Calculated properties

At the r2SCAN molecular dynamics level, the recoil ejection of TiH from the surface of initially bare TiN(100), then modified (added H: 5.6 per nm²) (kick along the outward normal to the group TiH as a whole, which has 4 Ti-N and 1 Ti-H bonds to the surface and whose Ti lies 2.19 Å below the highest atom, 0.71 nm² cell at 0 K, one trajectory after a recoil of 8.847 eV) shows a magnetization integrated over the atomic spheres of the TiH at 8.8 fs of 0.00 μB, a magnetization integrated over the atomic spheres of the TiH at 18.97 fs of 0.94 μB, a magnetization integrated over the atomic spheres of the TiH at 29.24 fs of 1.39 μB, a magnetization integrated over the atomic spheres of the TiH at 42.74 fs of 1.66 μB, a magnetization integrated over the atomic spheres of the TiH at 59.24 fs of 1.94 μB and a magnetization integrated over the atomic spheres of the TiH at 78.74 fs of 2.01 μB.